Computed values

[a mean-field microkinetic model on r2SCAN+rVV10//rev-vdW-DF2 (worse than guessing on published processes)] Mo(acac)3/purge/CH₃CH₂I/purge/H₂/purge recipe for thermal ALD of Mo on Mo(110), doses: 10 Pa for 2 s then 100 Pa for 10 s then 100 Pa for 10 s, with 5 s purges, acac: acetylacetonate (remark: this model missed its lab check; the precursor already loosens a ligand as it lands; the model has no sink for the precursor's carbon, so any that stays limits growth; no growth of Mo, with solid MoC favoured; that may be false, as this functional puts deposition too far uphill): net Mo deposition per ALD cycle at 100 °C = 0.00 atoms/nm², net Mo deposition per ALD cycle at 200 °C = 0.00 atoms/nm², net Mo deposition per ALD cycle at 300 °C = 0.00 atoms/nm², net Mo deposition per ALD cycle at 400 °C = 0.00 atoms/nm²
[a mean-field microkinetic model on rev-vdW-DF2 (worse than guessing on published processes)] thermal ALD of MoSi₂ on Si-terminated tetragonal MoSi₂(112) using MoBr₄, Si₂Cl₆ and H₂ in sequence, doses: 10 Pa for 2 s then 100 Pa for 10 s then 100 Pa for 10 s, with 5 s purges (remark: this model missed its lab check; growth from the precursor alone may be false; self-limited growth, off the film's composition): net Mo deposition per ALD cycle at 400 °C = 0.83 atoms/nm², net Si deposition per ALD cycle at 400 °C = 0.010 atoms/nm²
[a mean-field microkinetic model on RPBE//rev-vdW-DF2 (worse than guessing on published processes)] thermal ALD of Mo3Si on Si-terminated Mo3Si(110) from Mo((CH3)3CN)2(N(CH3)2)2, then SiHCl3, then H2, doses: 10 Pa for 2 s then 100 Pa for 10 s then 100 Pa for 10 s, with 5 s purges (remark: this model missed its lab check; growth from the precursor alone may be false; the model has no sink for the precursor's carbon, so any that stays limits growth; some by-products' volatility is assumed; saturation is unsure, as dense layers rebuild the surface; no growth of Mo3Si; that may be false, as this functional puts deposition too far uphill): net Mo deposition per ALD cycle at 200 °C = 0.00 atoms/nm², net Si deposition per ALD cycle at 200 °C = 0.00 atoms/nm², net Mo deposition per ALD cycle at 300 °C = 0.00 atoms/nm², net Si deposition per ALD cycle at 300 °C = 0.00 atoms/nm², net Mo deposition per ALD cycle at 400 °C = -0.0075 atoms/nm², net Si deposition per ALD cycle at 400 °C = 0.00 atoms/nm²